First-principles data

We ran DFT-HSE06 on a C atom (bonded to 4 Si at 1.90 to 2.03 Å; 1.2 Å from the defect's centre; 0.5 Å into the 4H-SiC from the interface at the C face (000-1) of 4H-SiC) at an O vacancy (charge 0; 0.7 Å into the amorphous SiO2 from the interface at the C face (000-1) of 4H-SiC) in a stack of SiO<sub>2</sub>/4H-SiC structure with polar interfaces (remark: one small model of the interface) and found that its intrinsic-atomic-orbital (IAO) charge of C (ground state) is -1.04 e.